amorphous HfO2 film surface with an areal OH density of 6.7/nm², reaction O-H* + Hf(NMe2)4 → O-Hf(NMe2)3* + HNMe2 (Hf(NMe2)4 = tetrakis(dimethylamido)hafnium) at a full inhibitor layer of hexanethiol (bound by HexSH + OH* → C6H13S* + H2O; 4.2 per nm²), less one molecule per cell,, supercell area of 1.19 nm² by optB88-vdW//r²SCAN+rVV10 (remark: not checked against measurements; one patch of a glass that a learned potential made; the top may be a constrained point on the way into the layer) => transition-state energy relative to the separated reactants 0.27 eV, inhibitor-induced shift in transition-state energy (inhibited minus uninhibited surface, each at its best site) 2.29 eV